{"compound": "Rb2KZn2F7", "space_group": "I4/mmm", "method": "r²SCAN+rVV10", "ρ [g/cm3]": 4.40, "energy relative to competing phases [meV atom⁻¹]": 0, "cohesive energy of the solid [eV atom⁻¹]": 3.90}
{"compound": "MgLi2SiS4", "space_group": "I-4, No. 82", "method": "r2SCAN", "TDDFT absorption depth at 30.4 nm [nm]": 463.0, "TDDFT absorption depth at 58.4 nm [nm]": 25.0, "TD-DFT reflectivity R at λ = 30.4 nm [%]": 0.14, "TD-DFT reflectivity R at λ = 58.4 nm [%]": 6.2, "optical penetration depth at 30.4 nm divided by that at 58.4 nm": 18.5}
{"compound": "AuKPo", "space_group": "I-4m2, No. 119", "method": "r²SCAN+rVV10", "atomic volume [Å³ per atom]": 32.8}
{"compound": "Ir3Mg2As", "space_group": "P6_3/mmc, No. 194", "method": "PBEsol", "net magnetic moment μ [Bohr magnetons per atom]": 0.00}